r2SCAN+rVV10 predicts that La$_2$SbTe in Pmmn has a colour CIELAB (L*) of 62, a colour CIELAB (a*) of -2, a colour CIELAB (b*) of -2 and a colour CIELAB (C*) of 3. r²SCAN gives ordered Mo$_3$Ga$_{0.5}$Al$_{0.5}$ in Pm$\bar{3}$ a colour CIELAB (L*) of 81, a colour CIELAB (a*) of -1, a colour CIELAB (b*) of 2 and a colour CIELAB (C*) of 2. r²SCAN predicts that YCoIn5 in P4/mmm has a colour CIELAB (L*) of 84, a colour CIELAB (a*) of -3, a colour CIELAB (b*) of 2 and a colour CIELAB (C*) of 3. r²SCAN gives Mg4Ni in Ibam a colour CIELAB (L*) of 88, a colour CIELAB (a*) of 1, a colour CIELAB (b*) of -2 and a colour CIELAB (C*) of 3. r²SCAN predicts that Sc$_4$RhGa$_3$ in Pmm2 has a colour CIELAB (L*) of 75, a colour CIELAB (a*) of 5, a colour CIELAB (b*) of 5 and a colour CIELAB (C*) of 7. r²SCAN gives NaPb$_2$RhO$_6$ in R3 a colour CIELAB (L*) of 57, a colour CIELAB (a*) of 0.00, a colour CIELAB (b*) of 9 and a colour CIELAB (C*) of 9. r²SCAN gives WMo$_2$NiB$_3$ in Cmcm a colour CIELAB (L*) of 80, a colour CIELAB (a*) of -1, a colour CIELAB (b*) of 4 and a colour CIELAB (C*) of 4. r²SCAN predicts that Hf2BiAs in R3m has a colour CIELAB (L*) of 77, a colour CIELAB (a*) of -3, a colour CIELAB (b*) of 3 and a colour CIELAB (C*) of 4. r²SCAN predicts that CaPt$_2$InSi in P4/nmm has a colour CIELAB (L*) of 84, a colour CIELAB (a*) of -2, a colour CIELAB (b*) of 13 and a colour CIELAB (C*) of 13. r²SCAN predicts that SrTiNbIr$_2$ in I$\bar{4}$m2 has a colour CIELAB (L*) of 72, a colour CIELAB (a*) of -2, a colour CIELAB (b*) of 1 and a colour CIELAB (C*) of 2. r²SCAN predicts that La$_2$Mg$_3$Ga$_2$ in C2/m has a colour CIELAB (L*) of 83, a colour CIELAB (a*) of -3, a colour CIELAB (b*) of 2 and a colour CIELAB (C*) of 4. r²SCAN predicts that MnFe$_3$Rh$_4$ in P4/mmm has a colour CIELAB (L*) of 82, a colour CIELAB (a*) of -3, a colour CIELAB (b*) of 0.00 and a colour CIELAB (C*) of 3. r²SCAN predicts that Sr$_2$Au$_3$GaSn$_4$ in P$\bar{4}$m2 has a colour CIELAB (L*) of 78, a colour CIELAB (a*) of 2, a colour CIELAB (b*) of 3 and a colour CIELAB (C*) of 3. r²SCAN gives Ca2Ag2Sn in C2/c a colour CIELAB (L*) of 82, a colour CIELAB (a*) of 0.00, a colour CIELAB (b*) of 2 and a colour CIELAB (C*) of 2. r²SCAN predicts that Ir$_5$Zn$_2$GeB$_2$ in P4/mbm has a colour CIELAB (L*) of 75, a colour CIELAB (a*) of 0.00, a colour CIELAB (b*) of 3 and a colour CIELAB (C*) of 3. r2SCAN+rVV10 predicts that RbAg$_2$Br$_4$ in P4$_2$/mmc has a colour CIELAB (L*) of 44, a colour CIELAB (a*) of 34, a colour CIELAB (b*) of 30 and a colour CIELAB (C*) of 45.